Compound, Space group, Case, Functional, Remark, Result, experiment
cubic CaLaAuZn (110) surface, "F-43m, cubic", slab thickness = 5.2 Å, HSE, -, density of states within about 0.2 eV of the Fermi level 0.640 states/eV per atom, -
rhombohedral ScInS2, "R-3m, rhombohedral", -, TASK, -, electron effective mass 0.86 m_e, -
cubic Fe5Si3, "Im-3m, cubic", "Mn_Fe center (next to 8 Fe), 5% Mn doping", MS-B86bl, -, density of states within about 0.4 eV of the Fermi level 0.357 states/eV per atom; spin polarisation near the Fermi level 79.37 %; net spin moment of the cell 14.99 μB; largest spin moment on one atom 2.762 μB, -
orthorhombic SrGeOSe2, "P2_12_12_1, orthorhombic", "Ca_Sr center, 1 out of 8", HSE, -, calculated widest gap near the Fermi level 3.483 eV; calculated gap between filled and empty levels 3.483 eV, "undoped SrGeOSe2 (orthorhombic, P212121): band gap 3.16 eV"
orthorhombic CuAlSTe, "I2_12_12_1, orthorhombic", "As_S center, 1 out of 8", revTPSS, doubtful: it includes the strain energy of another functional's geometry, substitution energy 1.59 eV, -
orthorhombic VNiGe (010) surface, "Pnma, orthorhombic", slab thickness = 7.2 Å, GGA-PBEsol, -, surface energy 2.41 J/m2, -
cubic TiCoCuAl, "F-43m, cubic", "W_Ti center, 1 out of 8", r²SCAN+SOC, -, density of states within about 0.4 eV of the Fermi level 0.685 states/eV per atom, -
orthorhombic Nb6Mo5Cu (001) surface, "Immm, orthorhombic", slab thickness = 20.2 Å, r²SCAN, -, surface energy 2.82 J/m2, -